DFT results

| Compound | Symmetry | System | Theory | Ionization energy [eV] |
|---|---|---|---|---|
| Si | C2/m | (001) surface, 11.1 Å film, hydrogen-capped | LDA | 4.96 |